Computed values

vacant Al site near the interface of SiO₂ on both polar faces of Al₀.₂₅Ga₀.₇₅N, interface 1, metal-polar (0001) surface of Al₀.₂₅Ga₀.₇₅N adjoining SiO₂: site 3.1 Å within Al₀.₂₅Ga₀.₇₅N, bonded to 4 N / HSE06 (remark: one site in one model; a metastable level; the defect moves or rebonds away from this site; not converged with the cell's size; this method missed its lab check; includes rebonding) / ET,vert(+3→+2) − EV(Al₀.₂₅Ga₀.₇₅N): 2.11 eV / Franck-Condon relaxation energy in charge state +2 after the vertical transition from +3: 0.88 eV / ET,vert(+2→+3) − EV(Al₀.₂₅Ga₀.₇₅N): 0.03 eV / Franck-Condon relaxation energy in charge state +3 after the vertical transition from +2: 1.21 eV / mass-weighted atomic displacement on charge capture or emission, ΔQ (+3/+2): 4.2 amu^½ Å